Simulation summary

When Al0.75Sc0.25N with 12.5% cation-site Y doping in the layered-hexagonal (h-BN-type) phase, layers held planar (relaxed lattice parameters and positions (zero stress), one Al30Sc12Y6N48 SQS, no configurational averaging) is calculated with r²SCAN+rVV10, the effective coordination number of N is 4.3 and the mean bond length of N is 2.032 Å.
When layered hexagonal (held flat) GaN with Zn on 8.33% of the cation sites and Zr on 8.33% of the cation sites (stress-free, one quasi-random Ga40Zn4Zr4N48 cell) is calculated with r²SCAN+rVV10, the effective coordination number of N is 3.6 and the mean bond length of N is 1.962 Å.
When Al0.67Sc0.33N with 8.33% cation-site B doping in the layered-hexagonal (h-BN-type) phase, layers held planar (in-plane lattice fixed to that of wurtzite (0001) at -1% biaxial strain, one Al28Sc16B4N48 special quasirandom structure) is calculated with r²SCAN+rVV10, the effective coordination number of N is 3.0 and the mean bond length of N is 1.808 Å.
When cubic rocksalt (B1) GaN with zinc and silicon substituting 4.17% and 4.17% of the cations, respectively (relaxed lattice parameters and positions (zero stress), one Ga44Zn2Si2N48 SQS, no configurational averaging) is calculated with r²SCAN+rVV10, the effective coordination number of N is 5.9 and the mean bond length of N is 2.094 Å.
When (Mg, Ta)-codoped w-AlN with Mg on 25% and Ta on 12.5% of cation sites ((0001) film, equibiaxial strain -3%, one SQS realization, cell contents Al30Mg12Ta6N48) is calculated with r²SCAN+rVV10, the effective coordination number of N is 3.8 and the mean bond length of N is 1.909 Å.
When Al0.75Sc0.25N with 2.08% cation-site In doping in the layered-hexagonal (h-BN-type) phase, layers held planar (relaxed lattice parameters and positions (zero stress), one Al35Sc12InN48 SQS, no configurational averaging) is calculated with r²SCAN+rVV10, the effective coordination number of N is 4.6 and the mean bond length of N is 2.000 Å.
When wurtzite-type Al0.83Sc0.17N with yttrium substituted on 16.7% of the cation sites (relaxed lattice parameters and positions (zero stress), one Al32Sc8Y8N48 SQS, no configurational averaging) is calculated with r²SCAN+rVV10, the effective coordination number of N is 3.6 and the mean bond length of N is 1.956 Å.
When layered hexagonal (held flat) GaN with Mg on 4.17% of the cation sites and Si on 4.17% of the cation sites (stress-free, one quasi-random Ga44Mg2Si2N48 cell) is calculated with r²SCAN+rVV10, the effective coordination number of N is 3.6 and the mean bond length of N is 1.936 Å.
We ran r²SCAN+rVV10 on Al0.83Sc0.17N with 8.33% cation-site Lu doping in the layered-hexagonal (h-BN-type) phase, layers held planar (relaxed lattice parameters and positions (zero stress), one Al36Sc8Lu4N48 SQS, no configurational averaging) and found that its effective coordination number of N is 4.5 and its mean bond length of N is 2.001 Å.
We ran r²SCAN+rVV10 on (Zn, Zr)-codoped w-AlN with Zn on 8.33% and Zr on 8.33% of cation sites ((0001) film, equibiaxial strain +2%, one SQS realization, cell contents Al40Zn4Zr4N48) and found that its effective coordination number of N is 3.9 and its mean bond length of N is 1.931 Å.
When cubic zinc-blende Al0.83Sc0.17N with 50% of the cations substituted by Ga (relaxed lattice parameters and positions (zero stress), one Ga24Al16Sc8N48 SQS, no configurational averaging) is calculated with r²SCAN+rVV10, the effective coordination number of N is 3.9 and the mean bond length of N is 1.947 Å.
We ran r²SCAN+rVV10 on cubic zinc-blende Al0.67Sc0.33N with 25% of the cations substituted by Ga (relaxed lattice parameters and positions (zero stress), one Al20Sc16Ga12N48 SQS, no configurational averaging) and found that its effective coordination number of N is 3.9 and its mean bond length of N is 1.965 Å.